r2SCAN-L run on CuAgCdGeTe4 in I-4, no. 82 finished: mixing energy relative to Cu2CdGeTe4 and Ag2CdGeTe4 in the I-42m structure = -0.180 meV atom⁻¹